Calculated properties

HSE06 hybrid DFT gives CuInAl4O8 (copper indium aluminum oxide) [F-43m, no. 216] a theoretical energy band gap of 1.6 eV.
DFT-LDA predicts that Ti2TaVC4 [R-3m] has a theoretical energy band gap of 0.0 eV.